Simulation summary

We ran r²SCAN on TlAs2O6 in P-31m, #162 and found that its G is 43.6 GPa, its tensile modulus is 114 GPa, its Poisson's ratio ν is 0.31, its mass per unit volume is 6.53 g/cm³, its bulk modulus −V(∂P/∂V) is 85.5 GPa and its elastic anisotropy index Aᵁ is 3.1.

We ran r2SCAN+rVV10 shifted to the HSE06 gap on C16H13NO2S in Cc, #9 and found that its direct optical absorption onset E_onset at 1 μm⁻¹ is 3.21 eV, its computed onset energy in excess of the band gap Eg is 0.10 eV, its direct optical absorption onset E_onset at 10 μm⁻¹ is 3.35 eV, its 589 nm absorption coefficient due to k-conserving transitions is 0.00 per μm and its ideal solar cell efficiency for a 0.5 μm thick absorber with direct absorption only is 2.6 %.